GGA-PBEsol predicts that Ru3Co (Pmm2, #25) has a net magnetization of 0.08 μ_B/atom. PBEsol+DMFT gives Mo3Cr2C2N3 (I4mm, #107) a largest local d moment surviving at long times in the paramagnet of 2.849 μ_B and a max. d-shell μ_inst of 3.080 μ_B. SevenNet-l3i5 (machine-learned potential) gives Y4CoCuPd (P2/m, #10) an E_f of -0.35 eV per atom. GGA-PBEsol gives MgNi2O4 (I41/a, #88) (spins alternating (001) planes) a net magnetization of 0.00 μ_B/atom. PET-MAD-S 1.6 (machine-learned potential) predicts that YScTl2Se4 (P-1) (P2/m order) has a mean atomic volume of 27.7 Å^3/atom. LDA gives CoNiCu (P3m1, #156) (at 12 GPa) an orbital moment of the most magnetic element of 0.062 μ_B. r²SCAN+D3(BJ) gives AsSe2 (R-3m) (on the lattice of SbSe2) a theoretical bandgap of 0.00 eV. HSE gives RbBe4As3 (P4/mmm, #123) (on the lattice of CsBe4As3) a theoretical lowest direct band-gap energy E_dir of 1.508 eV and a hole effective mass (harmonic mean over directions) of 0.277 m_e.